Computed values

When Ge2O [P-3m1] is calculated with DFT-PBEsol (remark: doubtful: it relaxed to a cell whose proportions differ from the given one's by over 8%), the density of states within about 0.2 eV of the Fermi level is 0.365 states/eV per atom and the mean Fermi velocity is 9.618 10⁵ m/s.
We ran r2SCAN+SOC on ordered LaAgSi0.5Sn0.5 [P3m1] and found that its density of states within about 0.2 eV of the Fermi level is 0.202 states/eV per atom.
When Hf2NbSb [P4/mmm] is calculated with PBEsol+SOC, the density of states within about 0.2 eV of the Fermi level is 0.657 states/eV per atom.
We ran DFT-PBEsol on LaPtZn [P63/mmc] (remark: doubtful) and found that its density of states within about 0.2 eV of the Fermi level is 0.662 states/eV per atom.
When TaRu5 [Cmmm] is calculated with WC, the density of states within about 0.2 eV of the Fermi level is 1.008 states/eV per atom.
When ScAgGa [P-6m2] (+1.5% uniaxial strain along [1-100]) is calculated with DFT-PBEsol, the density of states within about 0.2 eV of the Fermi level is 0.726 states/eV per atom, the mean Fermi velocity is 4.331 10⁵ m/s, the energy relative to the unstrained cell is 2.056 meV/atom and the uniaxial stress, positive in tension is 2.314 GPa.
When TaPt2SSe5 [P3m1] is calculated with SCAN, the density of states within about 0.2 eV of the Fermi level is 0.238 states/eV per atom.
We ran DFT-PBEsol on Ca2Cu3Sb [R-3m] and found that its density of states within about 0.2 eV of the Fermi level is 0.475 states/eV per atom, its shear modulus (Hill average) is 32.65 GPa, its Young's modulus (Hill average) is 84.73 GPa, its elastic constant C11 is 123.5 GPa, its elastic constant C12 is 46.47 GPa and its elastic constant C13 is 50.14 GPa.